Computed values

Crystal  Space group  System  Functional  Wavenumber of the lowest-lying optical phonon at the Brillouin zone centre (negative if imaginary) [cm-1]
NiAs-type STi  -  (0001)-plane biaxial strain: +2.25%, cell clamped out of plane  DFT (LDA)  246.6
ordered Hg0.5Zn0.5Te  P3m1  ε_[0001] = +0.5%, uniaxial  PET-OMat-S (machine-learned potential)  27.99
zinc-blende CoN  -  ε_[111] = -2.4%, uniaxial  PET-OMAD-S (machine-learned potential)  620.6
3C-CSi  -  (111)-plane biaxial strain: +1%, cell clamped out of plane  Tersoff (force field)  960.0
SrGaGeH  P3m1  +2% biaxial strain in the (10-10) plane, other dimensions held  PET-OMat-S+D3(BJ) (machine-learned potential)  113.7
Cd5MgS5Se  P31m  -  PET-OMat-S (machine-learned potential)  45.10
CuAu-type In0.5Ga0.5As  -  -  DFT (LDA)  56.32
CuPb2S3  P-6  -  PET-OMat-S (machine-learned potential)  -77.12